Simulation summary

When the cluster-model (Si10, H-capped, (100)-like) edge SiF2-Si bond under oxidation by H2O2 with NH3 in aqueous solution (3 additional explicit water molecules, 1 M preassociated etchant, stepwise oxidation) is calculated with ωB97M-V/C-PCM//B3LYP-D4 (remark: this method missed its lab check), the largest free energy barrier at 25 °C measured from the reactants or any preceding minimum is 37.3 kJ mol⁻¹ and the log10 of the pseudo-first-order Eyring rate constant per bond in s⁻¹ at 25 °C and 1 mol/L preassociated etchant is 6.3.
We ran ωB97M-V/C-PCM//B3LYP-D4 on Si-Si back-bond oxidation of corner Si(OH)-Si on an H-saturated Si10 cluster mimicking a (111) silicon face, by ClO⁻ anions in water (3 additional explicit water molecules, 1 M etchant, stepwise oxidation, alternative to the lowest pathway found) (remark: this method missed its lab check; only the oxidant's O transfer was searched, and its Cl transfer may be much faster) and found that its largest free energy barrier at 25 °C measured from the reactants or any preceding minimum is 49.5 kJ mol⁻¹.
When Si(CH3)(OH)2–OSi(OH)3 + H2F3⁻(aq) (Si–O cleavage, low-k SiCOH cluster model) (associative attack at 1 molar etchant, with 3 more water molecules included explicitly) is calculated with PBE0-D3(BJ)/SMD//B3LYP-D4 (remark: this method missed its lab check), the largest free energy barrier at 25 °C measured from the reactants or any preceding minimum is 66.5 kJ mol⁻¹ and the log10 of the per-bond transition state theory rate in s⁻¹ at 25 °C in 1 M etchant is 1.1.
We ran ωB97M-V/SMD//B3LYP-D4 on F⁻-induced cleavage of the Si-C bond of Si(OH)3-CF3 in water (cluster model of an as-deposited or plasma-treated low-k film) (associative attack at 1 molar etchant, with 3 more water molecules included explicitly) (remark: this method missed its lab check) and found that its largest free energy barrier at 25 °C measured from the reactants or any preceding minimum is 67.6 kJ mol⁻¹, its log10 of the per-bond transition state theory rate in s⁻¹ at 25 °C in 1 M etchant is 1.0 and its Eyring log(k_2/M⁻¹ s⁻¹) per bond at 25 °C and infinite dilution is 5.2.
We ran ωB97M-V/C-PCM//B3LYP-D4 on the aqueous cleavage of the Si-O bond of Si(C(CH3)3)(OH)2-OSiH3 (a cluster model of a low-k film or a silane's monolayer) by water (helped by H3PO4) (associative attack at 1 molar etchant, with 3 more water molecules included explicitly) (remark: this method missed its lab check) and found that its largest free energy barrier at 25 °C measured from the reactants or any preceding minimum is 128.8 kJ mol⁻¹ and its log10 of the per-bond transition state theory rate in s⁻¹ at 25 °C in 1 M etchant is -9.8.
We ran PBE0-D3(BJ)/SMD//B3LYP-D4 on rupture of the Si–O linkage of Si(CH2Cl)(CH3)2–OSiH3 by aqueous HF accompanied by H3O⁺, as a cluster model of a silylated oxide or low-k film (direct mechanism with no adduct intermediate, 3 additional explicit waters, preformed etchant complex at 1 mol/L) (remark: this method missed its lab check) and found that its largest free energy barrier at 25 °C measured from the reactants or any preceding minimum is 86.5 kJ mol⁻¹ and its log10 of the pseudo-first-order Eyring rate constant per bond in s⁻¹ at 25 °C and 1 mol/L preassociated etchant is -2.4.
When the aqueous cleavage of the Si-H bond of Si(SiH3)(SnH3)(OH)-H (a cluster model of SiGeSn) by HF2⁻ (3 further explicit waters, etchant at 1 mol/L, associative path) is calculated with LC-ωPBE-D3(BJ)/SMD//B3LYP-D4 (remark: this method missed its lab check), the largest free energy barrier at 25 °C measured from the reactants or any preceding minimum is 66.4 kJ mol⁻¹ and the log10 of the per-bond transition state theory rate in s⁻¹ at 25 °C in 1 M etchant is 1.2.
When NH3-assisted oxidation of Si(OSiH3)(SiH3)2-H at its Si-H bond by H2O2 in aqueous solution (Si native oxide cluster model) (3 additional explicit water molecules, 1 M preassociated etchant, stepwise oxidation) is calculated with ωB97M-V/SMD//B3LYP-D4 (remark: this method missed its lab check; probably too high, as this functional overestimates saddles with a long O-O bond), the largest free energy barrier at 25 °C measured from the reactants or any preceding minimum is 82.5 kJ mol⁻¹ and the log10 of the pseudo-first-order Eyring rate constant per bond in s⁻¹ at 25 °C and 1 mol/L preassociated etchant is -1.7.
We ran r2SCAN-D4/SMD//B3LYP-D4 on the aqueous cleavage of the Ge-O bond of GeF3-OSi(OH)3 (a cluster model of a silicate of Ge) by water (3 further explicit waters, in pure water, associative path) (remark: this method missed its lab check) and found that its largest free energy barrier at 25 °C measured from the reactants or any preceding minimum is 44.4 kJ mol⁻¹ and its log10 of the pseudo-first-order Eyring rate constant per bond in s⁻¹ at 25 °C in pure water is 5.0.
We ran r2SCAN-D4/SMD//B3LYP-D4 on the NH3-promoted aqueous-phase hydrolysis of the Ge-Si linkage in the Ge(SiH3)2(OH)-SiH3 cluster representing SiGe (3 additional explicit H₂O, etchant at 1 mol L⁻¹, alternative pathway (direct, no adduct) rather than the lowest found) (remark: this method missed its lab check; rough, as a constrained structure stands in for a saddle; ωB97M-V's barriers for Ge and SiGe are far above those from measured etch rates) and found that its largest free energy barrier at 25 °C measured from the reactants or any preceding minimum is 116.3 kJ mol⁻¹.
We ran PBE0-D3(BJ)/SMD//B3LYP-D4 on HF2⁻-mediated Ge–O bond scission in the SiGe model cluster Ge(SiH3)3-OH in water (associative attack at 1 molar etchant, with 3 more water molecules included explicitly) (remark: this method missed its lab check) and found that its largest free energy barrier at 25 °C measured from the reactants or any preceding minimum is 52.2 kJ mol⁻¹ and its log10 of the per-bond transition state theory rate in s⁻¹ at 25 °C in 1 M etchant is 3.7.
When the aqueous cleavage of the Si-O bond of Si(OSi(OH)3)F2-OSi(OH)3 (a cluster model of SiO2) by water (helped by H3PO4) (associative attack at 1 molar etchant, with 3 more water molecules included explicitly) is calculated with r2SCAN-D4/SMD//B3LYP-D4 (remark: this method missed its lab check), the largest free energy barrier at 25 °C measured from the reactants or any preceding minimum is 50.8 kJ mol⁻¹ and the log10 of the per-bond transition state theory rate in s⁻¹ at 25 °C in 1 M etchant is 3.9.
We ran PBE0-D3(BJ)/SMD//B3LYP-D4 on the aqueous oxidation of the Ge-Si bond of GeH2-Si on an edge of a ten-atom cage cut from silicon and capped with H, as on a (100) face, with Si elsewhere (a cluster model of SiGe) by peracetic acid (3 additional explicit water molecules, 1 M etchant, single-step oxidation, alternative to the lowest pathway found) (remark: this method missed its lab check; ωB97M-V's barriers for Ge and SiGe are far above those from measured etch rates) and found that its largest free energy barrier at 25 °C measured from the reactants or any preceding minimum is 104.6 kJ mol⁻¹.
When hydrolytic cleavage of the germanium–silicon bond of the SiGe model compound Ge(SiH3)(OH)2-SiH3 by H2O in an aqueous medium (pure water, 6 explicit water molecules added, associative alternative to the lowest pathway identified) is calculated with r2SCAN-D4/SMD//B3LYP-D4 (remark: this method missed its lab check; the vibrations don't confirm a saddle; ωB97M-V's barriers for Ge and SiGe are far above those from measured etch rates), the largest free energy barrier at 25 °C measured from the reactants or any preceding minimum is 138.4 kJ mol⁻¹.
When aqueous OH⁻ attack on the Si-H bond of Si(SiH3)2(OH)-H, a cluster model of silicon, in the presence of N(CH3)4⁺ (1 M pre-complexed etchant, +3 explicit H2O, associative route) is calculated with ωB97M-V/SMD//B3LYP-D4 (remark: this method missed its lab check; rough, as its top isn't a saddle), the largest free energy barrier at 25 °C measured from the reactants or any preceding minimum is 59.6 kJ mol⁻¹ and the log10 of the pseudo-first-order Eyring rate constant per bond in s⁻¹ at 25 °C and 1 mol/L preassociated etchant is 2.4.
We ran LC-ωPBE-D3(BJ)/SMD//B3LYP-D4 on the aqueous cleavage of the Si-C bond of SiF3-C2H5 (a cluster model of a low-k film, as made or after a plasma) by HF (3 further explicit waters, etchant at 1 mol/L, associative path) (remark: this method missed its lab check) and found that its largest free energy barrier at 25 °C measured from the reactants or any preceding minimum is 136.7 kJ mol⁻¹ and its log10 of the per-bond transition state theory rate in s⁻¹ at 25 °C in 1 M etchant is -11.1.
We ran ωB97M-V/SMD//B3LYP-D4 on Si–N bond cleavage in Si(CH3)(OH)2-NHSiH3 (SiCN cluster model) by HF with H3PO4 in aqueous solution (1 M pre-complexed etchant, +3 explicit H2O, associative route) (remark: this method missed its lab check; ωB97M-V's Si-N barriers are far below those from measured etch rates) and found that its largest free energy barrier at 25 °C measured from the reactants or any preceding minimum is 35.2 kJ mol⁻¹ and its log10 of the pseudo-first-order Eyring rate constant per bond in s⁻¹ at 25 °C and 1 mol/L preassociated etchant is 6.6.
We ran DLPNO-CCSD(T)/CBS//B3LYP-D4 plus ωB97M-V/SMD solvation on Si-Si bond cleavage in SiH(SiH3)2-SiH3 (a cluster model of silicon) by F⁻ in aqueous solution (2 additional explicit H₂O, etchant at 1 mol L⁻¹, alternative pathway (direct, no adduct) rather than the lowest found) (remark: this method missed its lab check; rough, as a constrained structure stands in for a saddle) and found that its largest free energy barrier at 25 °C measured from the reactants or any preceding minimum is 107.7 kJ mol⁻¹.
When the Si(OH)3-NHSi(NH2)3 + H3O⁺ acid hydrolysis reaction in water (Si–N cleavage, silicon nitride cluster model) (associative attack at 1 molar etchant, with 3 more water molecules included explicitly) is calculated with LC-ωPBE-D3(BJ)/SMD//B3LYP-D4 (remark: this method missed its lab check; ωB97M-V's Si-N barriers are far below those from measured etch rates), the largest free energy barrier at 25 °C measured from the reactants or any preceding minimum is 53.8 kJ mol⁻¹ and the log10 of the per-bond transition state theory rate in s⁻¹ at 25 °C in 1 M etchant is 3.4.
We ran ωB97M-V/SMD//B3LYP-D4 on HBr-induced splitting of GaCl2(H2O)-AsH2 (GaAs model cluster) at its Ga–As bond under aqueous conditions (3 additional H2O treated explicitly, pre-associated etchant at 1 mol dm⁻³, initial addition of the new group to the metal as an alternative to the lowest route found) (remark: this method missed its lab check; the metal has fewer neighbors than in many solids, so may react far more easily than its film; the metal may hold too few waters; ωB97M-V's barriers on metals are below measured ones) and found that its largest free energy barrier at 25 °C measured from the reactants or any preceding minimum is 47.2 kJ mol⁻¹.
We ran ωB97M-V/SMD//B3LYP-D4 on the aqueous oxidation of the Si-Si bond of SiH(SiH3)F-SiH3 (a cluster model of silicon) by H2O2 with NH3 (3 further explicit waters, etchant at 1 mol/L, its parts already together, multistep oxidation) (remark: this method missed its lab check) and found that its largest free energy barrier at 25 °C measured from the reactants or any preceding minimum is 35.8 kJ mol⁻¹ and its log10 of the pseudo-first-order Eyring rate constant per bond in s⁻¹ at 25 °C and 1 mol/L preassociated etchant is 6.5.
We ran PBE0-D3(BJ)/SMD//B3LYP-D4 on HF2⁻-mediated Si–Ge bond scission in the SiGe model cluster Si(GeH3)(SiH3)(OH)-GeH3 in water (associative attack at 1 molar etchant, with 3 more water molecules included explicitly) (remark: this method missed its lab check; ωB97M-V's barriers for Ge and SiGe are far above those from measured etch rates) and found that its largest free energy barrier at 25 °C measured from the reactants or any preceding minimum is 64.0 kJ mol⁻¹ and its log10 of the per-bond transition state theory rate in s⁻¹ at 25 °C in 1 M etchant is 1.6.
When Si–N bond scission by N(CH3)4⁺/OH⁻ in water for the Si(NH2)(OH)2-NHSiH3 cluster model of silicon nitride (associative route in 1 M pre-associated etchant with 3 extra explicit solvent waters, an alternative to the lowest-lying route located) is calculated with LC-ωPBE-D3(BJ)/SMD//B3LYP-D4 (remark: this method missed its lab check; ωB97M-V's Si-N barriers are far below those from measured etch rates), the largest free energy barrier at 25 °C measured from the reactants or any preceding minimum is 57.3 kJ mol⁻¹.
We ran ωB97M-V/C-PCM//B3LYP-D4 on Mo–O bond cleavage in MoO2(OH)-OMoO2OH (MoO3 cluster model) by HO2⁻ in aqueous solution with the anion's O–O bond left intact (plus 3 explicit H2O, etchant conc. 1 M, route beginning with attachment of the incoming group to the metal) (remark: this method missed its lab check; the metal has fewer neighbors than in many solids, so may react far more easily than its film; the metal may hold too few waters; ωB97M-V's barriers on metals are below measured ones; forms with a further bridge, which can be much lower, were left out) and found that its largest free energy barrier at 25 °C measured from the reactants or any preceding minimum is 52.9 kJ mol⁻¹ and its log10 of the per-bond transition state theory rate in s⁻¹ at 25 °C in 1 M etchant is 3.5.
We ran PBE0-D3(BJ)/SMD//B3LYP-D4 on the aqueous-phase attack of the H2PO4⁻ ion that cleaves the Si–N bond of Si(NH2)2(OH)-NH2 (a cluster representing silicon nitride) (3 added explicit waters, c(etchant) = 1 mol/L, associative path instead of the lowest path located) (remark: this method missed its lab check; ωB97M-V's Si-N barriers are far below those from measured etch rates) and found that its largest free energy barrier at 25 °C measured from the reactants or any preceding minimum is 36.3 kJ mol⁻¹.
When the aqueous oxidation of the Si-Si bond of SiH(NH2)2-SiH3 (a cluster model of silicon-rich nitride) by H2O2 (3 further explicit waters, etchant at 1 mol/L, multistep oxidation) is calculated with LC-ωPBE-D3(BJ)/SMD//B3LYP-D4 (remark: this method missed its lab check; rough, as its top isn't a saddle), the largest free energy barrier at 25 °C measured from the reactants or any preceding minimum is 57.1 kJ mol⁻¹ and the log10 of the per-bond transition state theory rate in s⁻¹ at 25 °C in 1 M etchant is 2.8.
When HF-induced splitting of SiF3-NHCH3 (SiCN model cluster) at its Si–N bond under aqueous conditions (3 added explicit waters, c(etchant) = 1 mol/L, associative path instead of the lowest path located) is calculated with ωB97M-V/SMD//B3LYP-D4 (remark: this method missed its lab check; rough, as a constrained structure stands in for a saddle; ωB97M-V's Si-N barriers are far below those from measured etch rates), the largest free energy barrier at 25 °C measured from the reactants or any preceding minimum is 77.9 kJ mol⁻¹.
When aqueous Si-O scission with F⁻ as the etching species (SiF3-OSiH3 cluster for SiO2) (4 added explicit waters, c(etchant) = 1 mol/L, associative path instead of the lowest path located) is calculated with PBE0-D3(BJ)/SMD//B3LYP-D4 (remark: this method missed its lab check; rough, as a constrained structure stands in for a saddle), the largest free energy barrier at 25 °C measured from the reactants or any preceding minimum is 38.0 kJ mol⁻¹.
We ran DLPNO-CCSD(T)/CBS//B3LYP-D4 plus ωB97M-V/SMD solvation on Si-C bond breaking by HF in the water-solvated Si(OH)3-CH3 cluster model of a low-permittivity organosilicate (4 further explicit waters, etchant at 1 mol/L, a second alternative to the lowest path found, dissociative path) (remark: this method missed its lab check; rough, as a constrained structure stands in for a saddle) and found that its largest free energy barrier at 25 °C measured from the reactants or any preceding minimum is 198.2 kJ mol⁻¹.
We ran LC-ωPBE-D3(BJ)/SMD//B3LYP-D4 on the aqueous cleavage of the Si-C bond of Si(OH)F2-CH2SiH3 (a cluster model of SiC or SiCO) by water (helped by ethylenediamine) (3 further explicit waters, etchant at 1 mol/L, associative path) (remark: this method missed its lab check) and found that its largest free energy barrier at 25 °C measured from the reactants or any preceding minimum is 138.0 kJ mol⁻¹ and its log10 of the per-bond transition state theory rate in s⁻¹ at 25 °C in 1 M etchant is -11.4.
We ran ωB97M-V/C-PCM//B3LYP-D4 on the aqueous-phase reaction of NH2O⁻ with SiH(SiH3)F-SiH3 (Si cluster model) that breaks the Si-Si bond (associative attack at 1 molar etchant, with 3 more water molecules included explicitly) (remark: this method missed its lab check) and found that its largest free energy barrier at 25 °C measured from the reactants or any preceding minimum is 50.0 kJ mol⁻¹ and its log10 of the per-bond transition state theory rate in s⁻¹ at 25 °C in 1 M etchant is 4.0.
When Si–N bond cleavage in the silicon nitride cluster model Si(NH2)F2-NHSiH3 by HF with HCl in aqueous solution (1 M pre-complexed etchant, +3 explicit H2O, associative route) is calculated with ωB97M-V/SMD//B3LYP-D4 (remark: this method missed its lab check; probably overstates the barrier, as another protonated group would leave first; ωB97M-V's Si-N barriers are far below those from measured etch rates), the largest free energy barrier at 25 °C measured from the reactants or any preceding minimum is 61.1 kJ mol⁻¹ and the log10 of the pseudo-first-order Eyring rate constant per bond in s⁻¹ at 25 °C and 1 mol/L preassociated etchant is 2.1.